Simulation summary

[MACE-MPA-0 (machine-learned potential)] hexagonal TiLi2 [P6/mmm, #191]: Hill shear modulus = 14.74 GPa, Young's modulus (Voigt–Reuss–Hill average) = 37.76 GPa, C11 = 61.01 GPa, C12 = 24.25 GPa, C13 = 5.55 GPa, C33 = 66.18 GPa
[GGA-PBEsol] KBa2O6At [R-3]: low-frequency dielectric constant = 14.0
[r²SCAN] tetragonal SrPdCuGe2 [I-4m2, #119], under 4 GPa pressure: a-axis length = 4.273 Å, cell parameter along the c axis = 10.08 Å, density ρ = 7.269 g/cm^3, mean nearest-neighbour distance = 2.636 Å, minimum first-shell coordination distance d_min of Cu = 2.476 Å, largest Cu–ligand distance in the first coordination shell = 2.476 Å
[r2SCAN+SOC] Sn2SeTe [Pmmn]: E_f = -0.31 eV per atom
[PET-MAD-S 1.6 (machine-learned potential)] SnGe2Si2 [Cm]: bulk modulus B0 = 67 GPa
[r²SCAN] rhombohedral Ba2Al3Ag [R-3m, #166]: near-Fermi-level density of states (DOS, window half-width ≈ 0.2 eV) = 0.524 states/eV per atom, Drude plasma energy ħω_p averaged over directions = 4.148 eV, Drude ħω_p (ab-plane component) = 4.025 eV, intraband plasma frequency ωp (E ∥ c) = 4.383 eV, orientationally averaged ρλ figure of merit = 18.16 10⁻¹⁶ Ω m², ρλ figure of merit for basal-plane transport = 20.03 10⁻¹⁶ Ω m²
[MACE-MPA-0 (machine-learned potential)] monoclinic Ba2SnPbO6 [C2/m, #12], uniaxial [100] strain of +2%, laterally clamped: lowest q = 0 optical phonon frequency ν_opt (minus sign if imaginary) = 13.31 cm⁻¹
[r²SCAN] rhombohedral Pb3Sn2Se4Te [R3m, #160] (remark: doubtful): mean nearest-neighbour distance = 3.064 Å
[GGA-PBEsol] Co4Al5Si3 [P-43m]: near-Fermi-level density of states (DOS, window half-width ≈ 0.4 eV) = 0.630 states/eV per atom, Hill shear modulus = 56.92 GPa, Young's modulus (Voigt–Reuss–Hill average) = 151.4 GPa, maximum phonon frequency at Γ (simulation cell) = 366.7 cm⁻¹, energy relative to the composition-weighted average of CoSi2 and CoAl2 in their Fm-3m forms = -19.91 meV per atom, ν (Hill average) = 0.330
[vdW-DF-cx] rhombohedral NaBrCl2 [R-3m, #166]: calculated minimum direct band gap = 2.053 eV
[r²SCAN] cubic K3TeF [Pm-3m, #221]: mean clamped-ion dielectric constant = 3.352, zero-frequency electronic refractive index (directional average) = 1.831, Δn (ne − no) = 0.000
[r2SCAN50] hexagonal Ca3NBi [P63/mmc, #194], at the lattice parameters of Ca3NSb: calculated minimum direct band gap = 3.046 eV